Calculated properties

Q: What does r2SCAN+D3(BJ) give for ordered Hf0.5Ti0.5Se2 (space group C2/m)?
A: The E_form is -1.4 eV atom⁻¹.

Task: estimate the DFT-LDA result for NbPd (space group P2/m) (remark: doubtful: it includes the strain energy of another functional's geometry).
Answer: E_form -0.3 eV atom⁻¹